1. Al3BSb4 in Amm2: MACE-MPA-0+D3(BJ) (machine-learned potential) volume per atom 26 Å³/atom
2. monoclinic TiVSiGe3 in No. 5: PET-OMAD-S (machine-learned potential) volume per atom 14 Å³/atom
3. CdTi2C MAX phase: r²SCAN electrical resistivity at 300 K 16 micro-ohm cm
4. tetragonal AlAu2MgCa in No. 119: PBEsol formation energy -0.6 eV per atom